a mean-field microkinetic model on rev-vdW-DF2 (worse than guessing on published processes) gives thermal ALD of Ni2Al3 on Al-terminated Ni2Al3(10-11) from Ni(tmeda)Cl2, then Al(CH3)2Cl, then H2 (doses: 10 Pa for 2 s then 100 Pa for 10 s then 100 Pa for 10 s, with 5 s purges, tmeda: tetramethylethylenediamine) (remark: this model missed its lab check; the precursor already loosens a ligand as it lands; the model has no sink for the precursor's carbon, so any that stays limits growth; no growth of Ni2Al3, with solid C favoured; that may be false, as this functional puts deposition too far uphill; not yet steady) a net Al growth per cycle at 200 °C of 0.00 atoms/nm² and a net Ni growth per cycle at 200 °C of 0.00 atoms/nm².